Q: What does r²SCAN+rVV10 give for a free-standing (110) film of 3 cation layers cut from tetragonal (P42/nmc) ZrO2 (indexed on a 3.6 × 3.6 × 5.2 Å cell, bare) (remark: not checked against measurements; the film left that phase as it relaxed, and what it became depends on the search)?
A: The ECN of cation layer 1 from each surface, averaged over the two sides is 4.7 and the ECN of cation layer 2 from each surface, averaged over the two sides is 5.4.

Q: What does r²SCAN+rVV10 give for a nonpolar o-phase (Pbcn) HfO₂ (111) film with 5 layers of metal ions and vacuum on both sides (indexed using lattice constants 4.9 × 5.7 × 5.2 Å, uncoated, variable-cell relaxation in plane, as-cut area basis) (remark: not checked against measurements; the film left that phase as it relaxed, and what it became depends on the search)?
A: The ECN of cation layer 1 from each surface, averaged over the two sides is 5.6, the ECN of cation layer 2 from each surface, averaged over the two sides is 6.7 and the ECN of cation layer 3 from each surface, averaged over the two sides is 6.7.

Q: What does r²SCAN+rVV10 give for a freestanding Hf₀.₅Zr₀.₅O₂ membrane with (001) faces and 2 cation layers, derived from the polar oIII polymorph (Pca2_1) (polar direction c, Hf/Zr/Hf/Zr plane sequence, per 26 Å² cell the positive face gains 1 F⁻ and the negative face has as many O replaced with F) (remark: not checked against measurements; it may have no barrier to the lower form; only metastable)?
A: The ECoN in cation layer 1 (numbered from the positive face of the polarization) is 5.0 and the ECoN in cation layer 2 (numbered from the positive face of the polarization) is 5.8.